[r²SCAN on r²SCAN+rVV10 geometries] clean (110) surface of InP, surface In atom (bonded to 3 P, and to Cl of the adsorbate; 0.3 Å below the adsorbate-free surface's top heavy atom) beside the adsorbed product of the step MoO2Cl2 → MoO2Cl* + Cl*, surface concentration Γ = 0.68 nm⁻² (remark: the product may have lower forms): Bader atomic charge q(In) in the electronic ground state = 1.08 e, Q_Bader of In (final state, incl. core-hole charge) = 1.27 e
[r²SCAN] bixbyite indium sesquioxide, Ge–N defect pair (Ge_In–N_O), charge 0, on the In site with 6 O at 2.18 Å, atom: In with 1 N at 2.15 Å and 5 O at 2.15 to 2.26 Å, 2.1 Å from the defect: ground-state q_Bader(In) = 1.87 e, Δq_Bader(In) relative to the pristine bulk = -0.07 e
[r²SCAN] indium gallium zinc oxide in P2/m, monoclinic, N–vacancy defect pair (N_O–V_In), +2 charge state, on the indium site bonded to 6 O at 2.15–2.21 Å and the oxygen site bonded to 1 Ga at 1.94 Å and 3 In at 2.21–2.23 Å, gallium and zinc arranged in rows: net Bader charge of one indium atom located 3.0 Å from the centre of the defect = 1.89 e, net Bader charge of one oxygen atom located 3.1 Å from the centre of the defect = -1.29 e, average net Bader charge of 2 oxygen atoms at a distance of 3.3 Å from the defect centre = -1.25 e, net Bader charge of one oxygen atom located 3.4 Å from the centre of the defect = -1.27 e, net Bader charge of one gallium atom located 3.4 Å from the centre of the defect = 1.93 e, net Bader charge of one indium atom located 3.5 Å from the centre of the defect = 1.93 e